Calculated properties

We ran DFT-HSE06 on the (110) surface of MnP4 [Cc] (ending in P over P and MnP, from the bulk band edges) and found that its E_vac − E_CBM is 3.7 eV. When the (0 1 0) surface of Sc₂S₃ [Fddd] (Sc₂S₃-terminated, with Sc₂S₃ beneath, from the bulk band edges) is calculated with DFT-HSE06, the E_vac − E_CBM is 4.2 eV. We ran DFT-r2SCAN on the (1 1 0) surface of Bi₂Ni₂ZrMg [I4̄2d] (Bi2Ni2ZrMg-terminated, with Bi2Ni2ZrMg beneath, from the bulk band edges) and found that its E_vac − E_CBM is 3.6 eV. We ran r2SCAN+rVV10 on the (101̄1) surface of Bi₃Ba₅ [P6₃/mcm] (Bi-terminated, with half a plane of Ba and Ba beneath, from the bulk band edges) and found that its E_vac − E_CBM is 3.0 eV. We ran DFT-HSE06 on the (210) surface of LiGaSiO4 [Pna21] (ending in O over GaO, from the bulk band edges) and found that its E_vac − E_CBM is 2.2 eV. We ran DFT-r2SCAN on the (110) surface of zircon-type YAsO4 [I41/amd] (ending in 2 O over YAs, from the bulk band edges) and found that its E_vac − E_CBM is 3.5 eV. When the (001) surface of ScAsS [Pnma] (ending in Sc over S, from the bulk band edges) is calculated with DFT-r2SCAN, the E_vac − E_CBM is 5.7 eV. When the (1 0 1) surface of VGaMgO₄ [Imma] (terminated by half a plane of O, with Ga beneath, from the bulk band edges) is calculated with r2SCAN+U, the E_vac − E_CBM is 4.5 eV. When the (0 0 1) surface of AgSrSeF [P4/nmm] (terminated by half a plane of Ag, with Se beneath, from the bulk band edges) is calculated with DFT-r2SCAN, the E_vac − E_CBM is 3.9 eV. When the (0 0 1) surface of Si₂BAs [I4̄2d] (terminated by 2 Si, with BAs beneath, from the bulk band edges) is calculated with DFT-HSE06, the E_vac − E_CBM is 4.7 eV. We ran DFT-HSE06 on the (213̄0) surface of stillwellite-type BaBAsO₅ (terminated by O (out of BO₂), with O (out of BO₂), BaAsO (out of Ba₂BAs₂O), O, O, BaAs (out of BaAsO), BO (out of BO₂), O, O, O, 2 O, BO₂, BaBAsO (out of Ba₂BAs₂O), O, O, BaAs (out of BaAsO) and BO₂ beneath, from the bulk band edges) and found that its E_vac − E_CBM is 2.3 eV. When the (5 1 2) surface of Ca₂SrBa₃Te₆ [C2/m] (terminated by BaCaTe2 (out of Ca2SrBa3Te6), with Ca2SrBa3Te6 beneath, from the bulk band edges) is calculated with DFT-HSE06, the E_vac − E_CBM is 2.5 eV.